Simulation summary

formula	case	theory	result
gaseous Mn(CF3)(CO)5⁺	cation of: pentacarbonyl(trifluoromethyl)manganese	ωB97M-V//ωB97X-D3(BJ)	spin degeneracy of the electronic ground state 2
gaseous Pt(CH3O)3F3	-	ωB97M-V//ωB97X-D3(BJ)	ground-state spin degeneracy 2S+1 3
gaseous Mo(OOH)F4	-	ωB97M-V//ωB97X-D3(BJ)	ground-state spin degeneracy 2S+1 2
gaseous Ru(CH3C(O)CHC(CH2)O)(acac)2	acac: acetylacetonate	ωB97M-V//ωB97X-D3(BJ)	ground-state spin degeneracy 2S+1 3
gaseous Co(OOH)(CO)3	-	ωB97M-V//ωB97X-D3(BJ)	ground-state spin degeneracy 2S+1 3
gaseous MnCp(CO)2(NH3)⁺	cation of: amminedicarbonyl(cyclopentadienyl)manganese	ωB97M-V//ωB97X-D3(BJ)	spin degeneracy of the electronic ground state 2
gaseous Pd(MeCp)(allyl)⁺	cation of: (allyl)(methylcyclopentadienyl)palladium	ωB97M-V//ωB97X-D3(BJ)	spin degeneracy of the electronic ground state 2
gaseous Mo(OC6H5)(N(CH3)2)3	-	ωB97M-V//ωB97X-D3(BJ)	ground-state spin degeneracy 2S+1 1
gaseous Ir(CH3)3F3	-	ωB97M-V//ωB97X-D3(BJ)	ground-state spin degeneracy 2S+1 2